{"formula": "acac_ad + CH₃OH_ad → Hacac_ad + CH₃O_ad on the (321) surface of Mo", "case": "Hacac: acetylacetone (enol), acac: acetylacetonate", "xc": "r2SCAN+rVV10//rev-vdW-DF2", "remark": "the same calculation in rev-vdW-DF2 missed its lab check", "activation barrier with respect to the separately adsorbed reactants [eV]": 0.46}
{"formula": "reaction Ir(acac)* + H* → Ir* + Hacac* on Ir(211)", "case": "Hacac: acetylacetone (enol), acac: acetylacetonate", "xc": "RPBE//rev-vdW-DF2", "remark": "a much lower path may exist; DFT didn't follow the whole path", "activation barrier with respect to the separately adsorbed reactants [eV]": 1.35}
{"formula": "acac_ad + H₂O_ad → Hacac_ad + OH_ad on the (101̄5) surface of Ru", "case": "Hacac: acetylacetone (enol), acac: acetylacetonate", "xc": "optB88-vdW//rev-vdW-DF2", "remark": "the same calculation in rev-vdW-DF2 missed its lab check", "activation barrier with respect to the separately adsorbed reactants [eV]": 0.45}
{"formula": "reaction Rh(cod)(Cp)* + O* → Rh(cyclo[CH2CH2CHCHCH2CHCHCH])(Cp)* + OH* on Rh(211)", "case": "cod: 1,5-cyclooctadiene", "xc": "rev-vdW-DF2", "remark": "this method missed its lab check", "activation barrier with respect to the separately adsorbed reactants [eV]": 1.24}
{"formula": "reaction of adsorbed Cp with adsorbed atomic O to form adsorbed cyclo[CCHCHCHCH] and adsorbed OH on Co(0001)", "xc": "RPBE//rev-vdW-DF2", "activation barrier with respect to the separately adsorbed reactants [eV]": 1.43}
{"formula": "NH(ads) + O(ads) → OH(ads) + N(ads) on Al/Co-terminated CoAl(110)", "xc": "optB88-vdW//rev-vdW-DF2", "remark": "the same calculation in rev-vdW-DF2 missed its lab check", "activation barrier with respect to the separately adsorbed reactants [eV]": 1.49}
{"formula": "conversion of adsorbed MoF₆ and adsorbed SiCl₃ into adsorbed MoF₅ and adsorbed SiCl₃F on Si-terminated tetragonal MoSi₂(112)", "xc": "optB88-vdW//rev-vdW-DF2", "remark": "the same calculation in rev-vdW-DF2 missed its lab check; the path may rise further; only an estimate, as no saddle converged; further bonds break past the saddle", "activation barrier with respect to the separately adsorbed reactants [eV]": 0.64}
{"formula": "reaction NiCl2* + SiI3* → NiCl* + SiClI3* on Ni-terminated δ-Ni2Si(100) (axes b < a < c)", "xc": "RPBE//rev-vdW-DF2", "remark": "the path may rise further; only an estimate, as no saddle converged; further bonds break past the saddle", "activation barrier with respect to the separately adsorbed reactants [eV]": 1.32}
{"formula": "surface step Ta(C₂H₅)Br₄* + H* ⟶ TaBr₄* + C₂H₆* on Al₃Ta(110) terminated by Al", "xc": "rev-vdW-DF2", "remark": "this method missed its lab check; a lower minimum lies just before the saddle", "activation barrier with respect to the separately adsorbed reactants [eV]": 0.25}
{"formula": "surface reaction AlH(CH₃)₂Cl_ads + Cu_ads → AlH(CH₃)Cl_ads + Cu(CH₃)_ads on Al-terminated θ-CuAl₂(001)", "xc": "rev-vdW-DF2", "remark": "this method missed its lab check; an adsorbate has partly split; the surface itself rearranges; further bonds break past the saddle", "activation barrier with respect to the separately adsorbed reactants [eV]": 0.82}
{"formula": "reaction HCl* + O* → OH* + Cl* on Ni/Si-terminated NiSi(010) (axes b < a < c)", "xc": "RPBE//rev-vdW-DF2", "activation barrier with respect to the separately adsorbed reactants [eV]": 0.03}
{"formula": "AlH₃Cl* + NiCl* → AlH₂Cl* + NiHCl* on NiAl(110) (Al/Ni termination)", "xc": "RPBE//rev-vdW-DF2", "activation barrier with respect to the separately adsorbed reactants [eV]": 0.40}
{"formula": "the reaction AlH3* + CuCl* → AlH3Cl* + Cu* on Cu(111)", "xc": "r2SCAN+rVV10//rev-vdW-DF2", "remark": "the same calculation in rev-vdW-DF2 missed its lab check; a lower path, on which other bonds change too, may exist; further bonds break past the saddle", "activation barrier with respect to the separately adsorbed reactants [eV]": 0.27}